Crystal; System; Theory; Remark; Result
hydroxylated α-cristobalite SiO2(101) (single silanols, 4.9 OH/nm²); "reaction Si-O-H* + AlMe3 → Si-O-AlMe2* + CH4 (next cycle's ligand exchange; following O-H* + SiCl4 → O-SiCl3* + HCl and then O-SiCl3* + H2O → O-SiCl2(OH)* + HCl and then O-SiCl2(OH)* + H2O → O-SiCl(OH)2* + HCl and then O-SiCl(OH)2* + H2O → O-Si(OH)3* + HCl; the grafted Si is bonded to one O of the surface), periodic cell with a 1.63 nm² cross section"; transition-state theory on HSE06-D3(BJ)//r²SCAN+rVV10 with a CCSD(T) cluster correction; r2SCAN+rVV10 missed its lab check on barriers; "log10 of the number of barrier crossings per second per free site from the gas at 1 Torr and 400 °C 4.4; log10 of the rate constant (s⁻¹) for reaction from the adsorbed state at 100 °C 5.3; log10 of the rate constant (s⁻¹) for reaction from the adsorbed state at 200 °C 7.0; log10 of the rate constant (s⁻¹) for reaction from the adsorbed state at 300 °C 8.1; log10 of the rate constant (s⁻¹) for reaction from the adsorbed state at 400 °C 8.8"
Si(100)-(2×1) with a monolayer of hydrogen (one H on every dimerized Si); reaction Si-H* + AlMe2Cl → Si-Me* + AlHMeCl (ligand's swap with surface hydrogen), periodic cell with a 1.18 nm² cross section; transition-state theory on HSE06-D3(BJ)//r²SCAN+rVV10; not checked against measurements; "log10 of the number of barrier crossings per second per free site from the gas at 1 Torr and 100 °C -6.3; log10 of the number of barrier crossings per second per free site from the gas at 1 Torr and 200 °C -5.0; log10 of the number of barrier crossings per second per free site from the gas at 1 Torr and 300 °C -4.2; log10 of the number of barrier crossings per second per free site from the gas at 1 Torr and 400 °C -3.6; log10 of the rate constant (s⁻¹) for reaction from the adsorbed state at 100 °C -3.4; log10 of the rate constant (s⁻¹) for reaction from the adsorbed state at 200 °C -0.4"